Computed values

Task: estimate the ωB97M-V/SMD//B3LYP-D4 result for the TS1 structure for attack of HCl on YF2(H2O)-OY(OH)2(H2O) (a molecular model of Y2O3) leading to Y–O cleavage in water (3 further explicit waters, etchant at 1 mol/L, its parts already together, a path on which the metal first binds the new group; at this point: Y-Cl forms).
Answer: Wiberg index of the scissile Y–O bond to the leaving group 0.42, IAO charge on the central Y atom 1.47 e, IAO-derived partial atomic charge on the O being displaced -0.84 e and WBI(Y–Cl, forming) 0.18

Task: estimate the ωB97M-V/SMD//B3LYP-D4 result for the third transition state in the aqueous cleavage of the Y-O bond of Y(OH)2(H2O)-OSi(OH)3 (a cluster model of a silicate of Y) by F⁻ (3 further explicit waters, etchant at 1 mol/L, a path on which the metal first binds the new group; at this point: Y-O breaks) (remark: the vibrations don't confirm a saddle).
Answer: Wiberg index of the scissile Y–O bond to the leaving group 0.11, IAO charge on the central Y atom 1.49 e and IAO-derived partial atomic charge on the O being displaced -0.92 e

Task: estimate the ωB97M-V/SMD//B3LYP-D4 result for the transition state in the aqueous cleavage of the Y-O bond of YCl2(H2O)-OY(OH)2(H2O) (a cluster model of Y2O3) by water (3 further explicit waters, in pure water, hydrolysis; at this point: Y-O breaks).
Answer: Wiberg index of the scissile Y–O bond to the leaving group 0.09, IAO charge on the central Y atom 1.20 e and IAO-derived partial atomic charge on the O being displaced -0.86 e

Q: What does ωB97M-V/SMD//B3LYP-D4 give for the first transition state in the aqueous cleavage of the Y-O bond of Y(OH)2(H2O)-OSi(OH)3 (a cluster model of a silicate of Y) by HF with H3O⁺ (3 further explicit waters, etchant at 1 mol/L, its parts already together, a path on which the metal first binds the new group; at this point: Y-F forms)?
A: The Wiberg index of the scissile Y–O bond to the leaving group is 0.59, the IAO charge on the central Y atom is 1.56 e, the IAO-derived partial atomic charge on the O being displaced is -0.98 e and the WBI(Y–F, forming) is 0.11.

Q: What does ωB97M-V/SMD//B3LYP-D4 give for the second transition state (TS2) in the mechanism by which HF cleaves the Y–O bond of YF2(H2O)-OY(OH)2(H2O) (a cluster representing Y2O3) in water (3 further explicit waters, etchant at 1 mol/L, a path on which the metal first binds the new group; at this point: 2 H transfers)?
A: The Wiberg index of the scissile Y–O bond to the leaving group is 0.21, the IAO charge on the central Y atom is 1.51 e and the IAO-derived partial atomic charge on the O being displaced is -0.69 e.

Task: estimate the ωB97M-V/SMD//B3LYP-D4 result for the third transition state in the aqueous cleavage of the Y-O bond of Y(OH)2(H2O)-OSi(OH)3 (a cluster model of a silicate of Y) by HF2⁻ (3 further explicit waters, etchant at 1 mol/L, a path on which the metal first binds the new group; at this point: 2 H transfers).
Answer: Wiberg index of the scissile Y–O bond to the leaving group 0.28, IAO charge on the central Y atom 1.47 e and IAO-derived partial atomic charge on the O being displaced -0.91 e

Q: What does ωB97M-V/SMD//B3LYP-D4 give for INT2 for Y–O cleavage by H3PO4 in the Y2O3 cluster model Y(OH)F(H2O)-OY(OH)2(H2O) in aqueous solution (3 further explicit waters, etchant at 1 mol/L, a path on which the metal first binds the new group; at this point: with the bond whole and a new group other than water on the metal)?
A: The Wiberg index of the scissile Y–O bond to the leaving group is 0.50, the IAO charge on the central Y atom is 1.51 e and the IAO-derived partial atomic charge on the O being displaced is -0.83 e.

Task: estimate the ωB97M-V/SMD//B3LYP-D4 result for the first intermediate in the aqueous cleavage of the Y-O bond of Y(OH)2(H2O)-OSi(OH)3 (a cluster model of a silicate of Y) by H2O2 (keeping its O-O bond) (3 further explicit waters, etchant at 1 mol/L, a path on which the metal first binds the new group; at this point: with the bond whole and a new group other than water on the metal).
Answer: Wiberg index of the scissile Y–O bond to the leaving group 0.54, IAO charge on the central Y atom 1.46 e and IAO-derived partial atomic charge on the O being displaced -1.01 e

Q: What does ωB97M-V/SMD//B3LYP-D4 give for the second transition state in the aqueous cleavage of the Y-O bond of Y(OH)2(H2O)-OSi(OH)3 (a cluster model of a silicate of Y) by HCl (3 further explicit waters, etchant at 1 mol/L, its parts already together, a path on which the metal first binds the new group; at this point: Y-O breaks)?
A: The Wiberg index of the scissile Y–O bond to the leaving group is 0.10, the IAO charge on the central Y atom is 1.36 e and the IAO-derived partial atomic charge on the O being displaced is -1.05 e.

Q: What does ωB97M-V/SMD//B3LYP-D4 give for the transition state of the first step in aqueous-phase Y-O cleavage of the Y2O3 model compound YF2(H2O)-OY(OH)2(H2O) by F⁻ (3 further explicit waters, etchant at 1 mol/L, a path on which the metal first binds the new group; at this point: Y-F forms)?
A: The Wiberg index of the scissile Y–O bond to the leaving group is 0.41, the IAO charge on the central Y atom is 1.46 e, the IAO-derived partial atomic charge on the O being displaced is -0.86 e and the WBI(Y–F, forming) is 0.11.

Task: estimate the ωB97M-V/SMD//B3LYP-D4 result for INT2 for Y–O cleavage by HF in the Y2O3 cluster model YCl2(H2O)-OY(OH)2(H2O) in aqueous solution (3 further explicit waters, etchant at 1 mol/L, a path on which the metal first binds the new group; at this point: with the bond whole and a new group other than water on the metal).
Answer: Wiberg index of the scissile Y–O bond to the leaving group 0.20, IAO charge on the central Y atom 1.24 e, IAO-derived partial atomic charge on the O being displaced -0.67 e and Y-F WBO (newly formed bond) 0.50